First-principles data

With hybrid DFT (HSE06), we obtain for Mn$_{4}$Fe$_{2}$Si$_{3}$Ge$_{3}$ (Imm2, No. 44) (remark: doubtful) a ΔE$_{mix}$ vs. Cmmm Mn$_{2}$FeGe$_{3}$ and Cmmm Mn$_{2}$FeSi$_{3}$ of 31.80 meV per atom.